Simulation summary

| formula | space group | system | theory | remark | result |
|---|---|---|---|---|---|
| aqueous H2SO5 oxidation of the Si–H bond in the SiGe model cluster Si(GeH3)3–H | - | 3 extra explicit H2O, preassociated etchant at 1 mol/L, concerted oxidation | ωB97M-V/C-PCM//B3LYP-D4 | this method missed its lab check; probably too high, as this functional overestimates saddles with a long O-O bond | Gibbs energy of the transition state relative to the separated reactants (Si-O forms, H-O forms, Si-H breaks, O-O breaks and 2 H transfers, 25 °C) 155.4 kJ/mol |
| diffusion of the F interstitial or interstitialcy along the Σ5 (310)[001] symmetric tilt grain boundary in rock-salt TiN | - | - | RPBE | not checked against measurements; may depend on the cell's width | migration barrier (along [1-30]) 2.36 eV; migration barrier in the easiest direction minus the bulk's 1.04 eV; migration barrier in the easiest direction minus the bulk's, plus the segregation energy -4.01 eV |
| gallium nitride | P63mc, no. 186 | F replacing N at an edge-type threading dislocation with an a-type Burgers vector, Burgers vector 1/3⟨11-20⟩, line along [0001], glide plane (1-100), core structure: 5/7 ring, one defect per 10.4 Å of line | DFT-r2SCAN | this method missed its lab check in Si | binding energy to the dislocation (positive if they attract, Fermi level 1.14 eV above the valence band) 2.70 eV; binding energy to the dislocation (positive if they attract, Fermi level 1.99 eV above the valence band) 4.40 eV |
| Al diffusion along the Σ7 (111) twist grain boundary in fcc Cu | - | - | RPBE | the same calculation in r2SCAN missed its lab check | energy of the substitutional Al above the most stable state of Al there 0.00 eV; energy of the pair of substitutional Al and a vacancy on Cu sites above the most stable state of Al there 0.54 eV |
| S* on Rh(100) | - | sulfur in the energetically favored site, area density 1.7 nm⁻² | RPBE on rescaled rev-vdW-DF2 geometries | the same calculation in rev-vdW-DF2 missed its lab check on pure metals | adsorption energy (S taken from gaseous H2S minus H2, negative if exothermic) -2.35 eV |
| scission of the Si-N bond of SiH(OH)2-NHSiH3 (a Si3N4 model cluster) by H2PO4⁻ in aqueous solution | - | extra explicit waters: 3, etchant: 1 M, mechanism: associative, path: alternative to the lowest found | LC-ωPBE-D3(BJ)/SMD//B3LYP-D4 | this method missed its lab check; rough, as a constrained structure stands in for a saddle; ωB97M-V's Si-N barriers are far below those from measured etch rates | Gibbs energy barrier at 25 °C (largest rise from the reactants or any minimum reached first) 61.1 kJ/mol |
| O vacancy with added NH near the interface of amorphous La2O3 on amorphous SiO2 | - | z = 0.5 Å into amorphous La2O3, with z = 0 at interface 1 | DFT-HSE06 | one site in one model; a nearby site is lower; a lower state of another sort isn't counted; a lower structure may be missing; the passivant doesn't stay bonded at the defect; a lower electronic state wasn't relaxed; includes a wider rearrangement of the stack; an unsure charge correction; its depth differs with its charge; not checked against measurements | binding energy (positive if bound) relative to a free NH radical (Fermi level at the VBM of amorphous La2O3) 11.23 eV |
| zinc-blende SiGe | - | boron on the germanium site complexed with a fluorine interstitial defect, an ordered alloy, charge -1, spin 1/2, about Cs symmetry, nucleus: Si with 4 Ge at 2.38 to 2.40 Å, 5.54 Å from the atom with the most spin, mean of 2 alike | r2SCAN on HSE06 geometries | this charge is never the stable one; probably depends on the cell's size; the isotropic part lacks core polarization | isotropic ²⁹Si hyperfine coupling a -30.3 MHz; axial ²⁹Si hyperfine coupling b (A∥ = a + 2b) -2.24 MHz |
| polar orthorhombic (Pca21) Hf0.5Zr0.5O2 with N on 1.56% of the anion sites and F on 1.56% of the anion sites | - | stress-free, one quasi-random Hf16Zr16O62NF cell, uniform polarization reversal with the polar and spacer layers swapping roles | HSE06 on r2SCAN+rVV10 geometries | not checked against measurements; may be too low, as this method's own top may lie elsewhere; another path to the same state is lower | switching barrier 63.5 meV per formula unit |
| HZO | Pc, no. 7 | silicon on the hafnium site complexed with a hydrogen interstitial defect, polar orthorhombic phase, Hf and Zr in alternate (001) planes, charge 0, spin 1/2, about C1 symmetry, nucleus: O with 1 H at 1.00 Å, 2 Zr at 2.17 to 2.29 Å and 1 Hf at 2.22 Å, 2.81 Å from the atom with the most spin | r2SCAN on HSE06 geometries | this charge is never the stable one; in a test radical the isotropic part was over 25% off the all-electron value | isotropic ¹⁷O hyperfine coupling a -67.6 MHz; axial ¹⁷O hyperfine coupling b (A∥ = a + 2b) -15.4 MHz |
| the aqueous cleavage of the Hf-N bond of HfF3-NH2 (a cluster model of the oxidised surface of a nitride of Hf) by HF | - | 3 further explicit waters, etchant at 1 mol/L, a path on which the metal first binds the new group | ωB97M-V/SMD//B3LYP-D4 | this method missed its lab check; the metal has fewer neighbors than in many solids, so may react far more easily than its film; the metal may hold too few waters; ωB97M-V's barriers on metals are below measured ones | Gibbs energy barrier at 25 °C (largest rise from the reactants or any minimum reached first) 43.2 kJ/mol; log10 of the Eyring rate per bond in s⁻¹ (25 °C, 1 mol/L of etchant) 5.2 |
| diffusion of the interstitial F along the coincidence interface of tetragonal MoSi2(110) with Ta-terminated WC-type TaN(0001) | - | domain-matched at 4:9 surface unit cells, 0.1° twist, TaN carrying strains of 2.8% and 2.5% | DFT-r2SCAN | this method missed its lab check; an idealized interface | segregation energy from the same defect in bulk MoSi2 (negative if bound) -3.95 eV |
| scission of the Si-N bond of Si(NH2)2(OH)-N(SiH3)2 (a Si3N4 model cluster) by H2F3⁻ in aqueous solution | - | 3 additional explicit H₂O, etchant at 1 mol L⁻¹, associative reaction path | ωB97M-V/SMD//B3LYP-D4 | this method missed its lab check | Gibbs energy of the reactant complex relative to the separated reactants (25 °C) -1.7 kJ/mol; Gibbs energy of the first transition state relative to the separated reactants (Si-F forms and H transfer, 25 °C) 31.5 kJ/mol; Gibbs energy of the first intermediate relative to the separated reactants (adduct, 25 °C) -28.4 kJ/mol; Gibbs energy of the second transition state relative to the separated reactants (2 H transfers, 25 °C) -6.0 kJ/mol; Gibbs energy of the second intermediate relative to the separated reactants (adduct, 25 °C) -36.6 kJ/mol; Gibbs energy of the third intermediate relative to the separated reactants (adduct, 25 °C) -88.8 kJ/mol |
| Li-Zr co-doped wurtzite GaN with 8.33% Li and 16.7% Zr on the cation sites | - | σ = 0, single SQS configuration, Ga36Zr8Li4N48 | HSE06 on r2SCAN+rVV10 geometries | this method missed its lab check | calculated band gap (counting any defect levels) 2.4 eV |
| non-crystalline In-Zn oxide of metal composition In:Zn = 1:2 | - | O atom (bonded to 1 In and 3 Zn; 2.51 Å from the defect) at interstitial H (charge -1; as H on metal; nearest metals Zn at 1.6 Å, Zn at 1.7 Å, In at 2.8 Å, Zn at 2.8 Å and Zn at 3.3 Å) | DFT-r2SCAN | such values missed their lab check; a learned potential made the glass; usually not the lowest form at this charge | quadrupole coupling C_Q of ¹⁷O -1.54 MHz; field-gradient asymmetry η 0.78 |
| 4H-SiC (P63mc) with Mn on 1.56% of the Si sites (7.6×10²⁰ cm⁻³) | - | periodic array of neutral dopants, site beside 4 C (quasi-cubic), at the undoped r2SCAN lattice, site symmetry 3m, no spin-orbit coupling | HSE06 on r2SCAN geometries | not checked against measurements; another form is close in energy, and other methods may prefer it | calculated mean energy of the lowest majority-spin Mn d level in the gap (above the valence band edge) 1.16 eV; calculated bottom of the lowest majority-spin Mn d level in the gap (above the valence band edge) 1.16 eV; calculated top of the lowest majority-spin Mn d level in the gap (above the valence band edge) 1.16 eV; filling of the lowest majority-spin Mn d level in the gap 100 %; share on Mn of the lowest majority-spin Mn d level in the gap 41 % |